Compound & System & Theory & Result \\
\hline
product complex of the gas-phase abstraction Sc(Me-amd)3 + OH → Sc(CH3NC(CH3)NCH2)(Me-amd)2 + H2O & doublet; Me-amd: N,N'-dimethylacetamidinate & ωB97X-D3(BJ) & r_C–H (bond cleaved in the reaction) 2.70 Å; bond order (Mayer) of the C–H bond broken on going from reactants to products 0.03; O-H bond distance (bond that forms during the reaction) 0.97 Å; MBO(O–H) for the bond formed during the reaction 0.92 \\
reactant complex of the gas-phase abstraction Ru(Me-amd)2(CO)2 + CH3 → Ru(CH3NC(CH2)NCH3)(Me-amd)(CO)2 + CH4 & doublet; Me-amd: N,N'-dimethylacetamidinate & ωB97X-D3(BJ) & r_C–H (bond cleaved in the reaction) 1.10 Å; bond order (Mayer) of the C–H bond broken on going from reactants to products 0.94; C-H bond distance (bond that forms during the reaction) 3.22 Å; MBO(C–H) for the bond formed during the reaction 0.00 \\